formula & symmetry & case & theory & remark & result \\
\hline
ScAlO3 & R3c & -2.4% uniaxial strain along [0001] & SevenNet-l3i5+D3(BJ) (machine-learned potential) & - & strain energy 3.644 meV atom⁻¹; axial stress under uniaxial loading (tensile positive) -4.856 GPa \\
W3Mo5 & C2 & -1.2% biaxial strain in the (001) plane & PBEsol & doubtful & strain energy 7.730 meV atom⁻¹ \\
zinc-blende BiGa & F-43m & uniaxial strain ε = +1.6% along [001] & PBEsol+D3(BJ) & - & strain energy 0.895 meV atom⁻¹; axial stress under uniaxial loading (tensile positive) 0.632 GPa \\
monoclinic indium aluminum oxide (InAl3O6) & Cm & biaxial ε_∥ = -0.5%, (001) plane & SevenNet-0 (machine-learned potential) & - & strain energy 0.508 meV atom⁻¹; avg. in-plane stress (+ = tension) -1.498 GPa \\
Ag2PbGeTe4 & Ama2 & -0.8% biaxial strain in the (001) plane & AM05 & - & strain energy 0.516 meV atom⁻¹; avg. in-plane stress (+ = tension) -0.322 GPa \\
LaAgZn & P-6m2 & -1% uniaxial strain along [11-20] & PET-MAD-S 1.6 (machine-learned potential) & - & strain energy 0.357 meV atom⁻¹; axial stress under uniaxial loading (tensile positive) -0.459 GPa \\
BaSrTi2O6 & Pm & -1.2% biaxial strain in the (001) plane & PBE & - & strain energy 1.818 meV atom⁻¹; avg. in-plane stress (+ = tension) -1.844 GPa \\
Bi2BrCl4I & - & nanosheet, isotropic in-plane strain of +1.5% & PET-OMAD-S (machine-learned potential) & - & strain energy 1.171 meV atom⁻¹; avg. in-plane σ_2D (tension > 0) 0.225 N/m \\
In2PAs & R3m & +1.5% biaxial strain in the (0001) plane & GFN1-xTB (tight binding) & - & strain energy 3.723 meV atom⁻¹; avg. in-plane stress (+ = tension) 1.448 GPa \\
hexagonal intermetallic CoAg & P-6m2 & [1-100] axis strained by -3.6%, remaining dimensions unchanged & PBEsol & doubtful & strain energy 15.91 meV atom⁻¹ \\
hexagonal CFKO3Sr & P-6m2 & biaxial ε_∥ = +1%, (0001) plane & PET-OMat-S+D3(BJ) (machine-learned potential) & - & strain energy 1.205 meV atom⁻¹; avg. in-plane stress (+ = tension) 1.151 GPa \\
rutile GeO2 & P42/mnm & -1% uniaxial strain along [100] & PBEsol & - & strain energy 0.551 meV atom⁻¹; axial stress under uniaxial loading (tensile positive) -1.856 GPa \\
MgO & Fm-3m & -2.4% biaxial strain in the (001) plane, other dimensions held & PET-MAD-S 1.6 (machine-learned potential) & - & strain energy 14.55 meV atom⁻¹; avg. in-plane stress (+ = tension) -11.15 GPa \\
orthorhombic O5PW & Pnma & [010] axis strained by +2%, remaining dimensions unchanged & PBEsol & - & strain energy 3.752 meV atom⁻¹; axial stress under uniaxial loading (tensile positive) 4.719 GPa \\
Sn2CSi & P3m1 & +2.4% uniaxial strain along [0001], other dimensions held & PET-OMat-S (machine-learned potential) & - & strain energy 5.471 meV atom⁻¹; axial stress under uniaxial loading (tensile positive) 3.344 GPa \\
rhombohedral SeTeZn2 & R3m & biaxial ε_∥ = +1.5%, (0001) plane & LDA & - & strain energy 3.995 meV atom⁻¹; avg. in-plane stress (+ = tension) 1.651 GPa \\